Computed values

Compound; Symmetry; System; Method; Remark; Relative energy ΔE with respect to the most favorable terrace site [eV]
cubic rhodium metal; #225; atomic Cl adsorbate on the (111)-oriented surface, surface: vicinal (332) (unreconstructed), step: B (close-packed, triangular microfacet), terrace width: 12.3 Å, coverage: 1 Cl/8.0 Å of step, site: mid-terrace hcp hollow, coordination: 3 Rh_terrace; GGA-PBEsol; not checked against measurements; 0.11